First-principles data

[PET-OMat-S (machine-learned potential)] orthorhombic CoFe2Ge8Ni (space group No. 71): heat of formation = -0.04 eV atom⁻¹
[HSE06+D3] monoclinic Ga5InSSe5 (space group No. 8), freestanding sheet, layer count 2: calculated lowest direct bandgap = 2.419 eV
[HISS] tetragonal Co5Se8 (space group No. 119), neutral H interstitial defect, 26-atom supercell: average DOS within approximately ±0.4 eV of the Fermi level = 0.234 states/eV per atom
[vdW-DF2] monoclinic As2PbSb2SnZn2 (space group No. 5): average DOS within approximately ±0.4 eV of the Fermi level = 0.249 states/eV per atom, mixing enthalpy with respect to I212121 ZnSnAsSb and I212121 ZnPbAsSb = 0.688 meV per atom
[LDA] trigonal CsH6IrPb (space group No. 156), neutral Cs vacancy, relative to the pure elements, supercell of 72 atoms (remark: doubtful: it includes the strain energy of another functional's geometry): defect formation energy = 3.19 eV
[r2SCAN+D3(BJ)] In2Po5, freestanding sheet: E_vac − E_CBM = 3.61 eV
[LDA] Sc2IrCu (space group Fm-3m), W substituting for Sc, 1 in 16 (remark: doubtful: it includes the strain energy of another functional's geometry): ΔE_sub = 2.38 eV
[r²SCAN] tetragonal CoFe6Mn (space group No. 139), Zn atom occupying a Fe lattice site (next to 8 Fe), 1/24 substitution: average DOS within approximately ±0.4 eV of the Fermi level = 0.710 states/eV per atom, spin polarization around the Fermi energy = -55.35 %, total spin magnetic moment of the cell = 81.72 μ_B, maximum spin magnetic moment on a single atom = 3.265 μ_B
[PBEsol] Ti2PtSi2 (space group P4/mbm), (100) surface, 9.3 Å film: work function = 3.98 eV
[r²SCAN] rhombohedral Hf3RhS6 (space group No. 148), (11-20) surface plane, t_film = 6.1 Å: average DOS within approximately ±0.2 eV of the Fermi level = 0.335 states/eV per atom
[HSE06+D3(BJ)] monoclinic Ni2Te3V (space group No. 11), neutral Te on the Ni site (8-fold site), relative to the pure elements, supercell of 24 atoms (remark: doubtful: it includes the strain energy of another functional's geometry): defect formation energy = 1.70 eV
[r²SCAN] hexagonal OPb (space group No. 186), freestanding sheet, layer number N = 1: electron effective mass m* = 0.57 m₀
[AM05] A15 SnV3, In atom occupying a vanadium lattice site, 1/24 substitution: average DOS within approximately ±0.4 eV of the Fermi level = 1.117 states/eV per atom
[HSE06] orthorhombic AsCoO4 (space group No. 30): calculated largest eigenvalue gap in the neighborhood of the Fermi level = 3.414 eV, calculated occupied-unoccupied gap = 3.414 eV
[r²SCAN] rhombohedral AlCoNiPt (space group No. 160): net magnetic moment μ = 0.57 μ_B/atom
[HSE06] Y3PdIn5 (space group P31m), neutral In interstitial, 27-atom cell (remark: doubtful: a label or description may not fit the structure that was computed): average DOS within approximately ±0.4 eV of the Fermi level = 0.330 states/eV per atom
[r²SCAN] orthorhombic Ga2SrZn (space group No. 63): lattice parameter a = 4.718 Å, length of lattice vector b = 10.68 Å, lattice parameter c = 6.737 Å, volumetric mass density = 5.721 g/cm³, mean nearest-neighbour distance = 2.773 Å, shortest interatomic contact = 2.582 Å
[HSE06] tetragonal RuSn2 (space group No. 140), As atom occupying a Sn lattice site, 1/16 substitution: average DOS within approximately ±0.4 eV of the Fermi level = 0.428 states/eV per atom
[r2SCAN+SOC] ScPtPdIn (space group F-43m), (110) surface, 6.9 Å film: work function = 4.19 eV
[PBEsol] tetragonal LaNRu2Si2 (space group No. 139), (1 0 0) surface plane, t_film = 6.1 Å: work function = 4.29 eV
[r²SCAN] triclinic Hf3In4O12 (space group No. 1): V/N = 12.2 Å³/atom
[LDA] monoclinic OSSb2Se (space group No. 12), freestanding sheet, layer number N = 1: calculated E_gap = 1.67 eV
[HSE06] lakargiite (CaO3Zr), Rh atom occupying a Ca lattice site, 1/8 substitution (remark: doubtful): calculated largest eigenvalue gap in the neighborhood of the Fermi level = 2.969 eV
[PBEsol] trigonal AuCuPd6Sn4 (space group No. 164), Ag atom occupying an Au lattice site, 1/4 substitution: average DOS within approximately ±0.4 eV of the Fermi level = 0.363 states/eV per atom
[SevenNet-l3i5 (machine-learned potential)] tetragonal In2PdPt (space group No. 123): V/N = 18.2 Å³/atom
[vdW-DF2] jimboite (B2Mn3O6), As atom occupying an O lattice site (site 2 of 2), 1/24 substitution (remark: not the ground state; doubtful: it includes the strain energy of another functional's geometry): ΔE_sub = 5.86 eV
[HSE06] tetragonal IrN2Sr2 (space group No. 139), (0 0 1) surface plane, t_film = 12.4 Å: average DOS within approximately ±0.2 eV of the Fermi level = 0.566 states/eV per atom
[HSE06] monoclinic F2O4Pb2S (space group No. 15): calculated lowest direct bandgap = 5.154 eV
[HSE03] tetragonal PtRh2Ru (space group No. 119), (1 0 0) surface plane, t_film = 9.5 Å: calculated E_gap = 0.00 eV
[PET-OMat-S (machine-learned potential)] trigonal Ca2N2Sr (space group No. 164), (11-20) surface plane, t_film = 9.8 Å: surface formation energy = 0.89 J/m²
[rVV10] monoclinic Hf2PtSe3Te3 (space group No. 8), freestanding sheet, layer count 2: calculated lowest direct bandgap = 0.454 eV
[HSE06] CdIn4As4Se (space group R3m): calculated lowest direct bandgap = 0.365 eV